First-principles data

With DFT-r2SCAN, we obtain for AlVN2 in R-3m a magnetic moment of 0.0 μB/atom. Calculations on Ir2 Lu7 Se2 in Imm2 with DFT-PBE yield a magnetic moment of 0.0 μB/atom. Calculations on B1 Br3 Cs1 H1 in P21/c with HSE06+D3 yield a magnetic moment of 0.0 μB/atom. Calculations on K2RuH6 in Fm-3m with DFT-r2SCAN (remark: the magnetic order is undecided) yield a magnetic moment of 0.0 μB/atom. With DFT-r2SCAN, we obtain for Be2 H1 N1 in Pna21 a magnetic moment of 0.0 μB/atom. Calculations on CeFeAu6 in Fm-3m with DFT-PBE yield a magnetic moment of 0.0 μB/atom. Calculations on Li3 Se4 Sn1 Tl1 in P-43m with DFT-r2SCAN yield a magnetic moment of 0.0 μB/atom. With r2SCAN+rVV10, we obtain for Ba1 Mg1 Te2 in I4/mcm a magnetic moment of 0.0 μB/atom. Calculations on Os1 Se1 Zr1 in F-43m with r2SCAN+rVV10 yield a magnetic moment of 0.0 μB/atom. Calculations on CdCl2-type CoCl2 with r2SCAN+U+rVV10 yield a magnetic moment of 0.0 μB/atom. Calculations on Na2(BF4)F in I-42m with DFT-r2SCAN yield a magnetic moment of 0.0 μB/atom. With DFT-r2SCAN, we obtain for Be2 Pd1 S3 in P42/mmc a magnetic moment of 0.0 μB/atom. Calculations on O4 Rb1 Sc1 Si1 in P63 with DFT-r2SCAN yield a magnetic moment of 0.0 μB/atom. With r2SCAN+rVV10, we obtain for Ag1 Br1 Hg1 S1 in P2/m a magnetic moment of 0.0 μB/atom. With DFT-PBE, we obtain for Ba1 Cr1 La2 Te5 in I4/mcm a magnetic moment of 0.0 μB/atom. With DFT-r2SCAN, we obtain for BaCaB4O8 in P2 a magnetic moment of 0.0 μB/atom. With DFT-r2SCAN, we obtain for Cs2SiSe4 in C2/m a magnetic moment of 0.0 μB/atom. Calculations on Ce1 Cl1 O1 in P4/nmm with r2SCAN+U (remark: the magnetic order is undecided) yield a magnetic moment of 0.3 μB/atom. Calculations on As1 Gd1 La1 Te1 in P21/m with DFT-PBE yield a magnetic moment of 0.0 μB/atom. Calculations on Cu3 F12 Rb2 Sc1 in P1 with DFT-r2SCAN (remark: the magnetic order is undecided) yield a magnetic moment of 0.1 μB/atom. With DFT-r2SCAN, we obtain for Li1 O5 Rb1 Si2 in Cc a magnetic moment of 0.0 μB/atom. With DFT-r2SCAN, we obtain for Ac1 Bi1 O6 Ra2 in P21 a magnetic moment of 0.0 μB/atom. With DFT-PBE, we obtain for Li3BeMnN4 in I-4 a magnetic moment of 0.0 μB/atom. With DFT-r2SCAN, we obtain for spinel Y2MgS4 in Fd-3m a magnetic moment of 0.0 μB/atom. Calculations on inverse spinel Zn2SnO4 in Imma with DFT-r2SCAN yield a magnetic moment of 0.0 μB/atom. With DFT-PBE, we obtain for perovskite LiEuH3 a magnetic moment of 1.4 μB/atom. With DFT-PBE, we obtain for DyRuB2 in Pnma (remark: 4f moments left out) a magnetic moment of 0.0 μB/atom. Calculations on ScBeCH in P-6m2 with r2SCAN+rVV10 yield a magnetic moment of 0.0 μB/atom. Calculations on Mn1 Ni1 Pd1 in I4mm with DFT-r2SCAN yield a magnetic moment of 0.0 μB/atom. With r2SCAN+rVV10, we obtain for tetradymite-type Hf2PTe2 in R-3m a magnetic moment of 0.0 μB/atom. Calculations on Hg1 Li1 O4 V1 in P-421m with r2SCAN+rVV10 yield a magnetic moment of 0.0 μB/atom. With r2SCANh, we obtain for Be3 H12 La2 in Im-3m a magnetic moment of 0.0 μB/atom.